Calculated properties

1. cubic IrMgNaH₆ [P4̄3m, #215]: DFT-r2SCAN Ir–H nearest-neighbor distance 1.65 Å, Mg–H nearest-neighbor distance 2.30 Å, Na–H nearest-neighbor distance 2.44 Å
2. orthorhombic Ga₃YCe [Cmcm, #63]: DFT-r2SCAN smallest gallium–gallium separation d_min 2.43 Å, Y–Ga nearest-neighbor distance 3.04 Å, Ce–Ga nearest-neighbor distance 3.25 Å